* aqueous-phase [Hf(OH)(H2O)7]3+, dodecahedral geometry, singlet state: B3LYP-D4/C-PCM with no outer waters Hf–O(hydroxide) bond distance 1.980 Å, shortest Hf–OH2 bond length 2.235 Å, longest Hf–OH2 bond length 2.349 Å